Calculated properties

[r²SCAN+SOC] BaNiAuP (1 0 1) surface [P4/nmm], t_film = 11.0 Å (remark: doubtful: it includes the strain energy of another functional's geometry): surface energy σ = 0.72 J m⁻²
[r2SCAN meta-GGA] AlB2-type molybdenum diboride (11-20) surface, t_film = 6.0 Å: workfunction = 5.32 eV
[AM05] Sr2Bi2O7 [Imma], titanium-for-bismuth substitution (site 1 of 2), sublattice concentration 1/8: net spin magnetic moment per cell = 1 μB, highest spin magnetic moment among all atomic sites = 0.625 μB
[HSE06 hybrid DFT] diamond cubic Si [Fd-3m], (311) surface, 13.1 Å film, hydrogen-capped: calculated direct gap E_g,dir = 1.891 eV, surface formation energy with respect to the bulk and H2 molecules = 0.350 J m⁻² [measured: bulk Si (Fd-3m): smallest direct gap 3.4 eV (300 K)]
[TM] Hf4TiS10 [P-3m1], antimony-for-titanium substitution, sublattice concentration 1/4 (remark: doubtful: the moment doesn't fit the electron count, so bands are partly filled on this k-mesh): net spin magnetic moment per cell = 0.778 μB, highest spin magnetic moment among all atomic sites = 0.114 μB
[DFT (PBEsol)] Mg3RhCu2In3 (10-10) surface [P-62m], t_film = 13.1 Å: workfunction = 4.11 eV
[DFT (PBEsol)] ZrTiMo2Si4 [Pmm2], neutral silicon monovacancy (next to 3 Mo, 6 Si, 2 Ti and 1 Zr), 32-atom host supercell, chemical potentials taken from the elemental phases: E_form = 2.99 eV
[DFT-LDA] Ti2AlO5 (0 0 1) surface [Cmcm], t_film = 19.3 Å: workfunction = 3.26 eV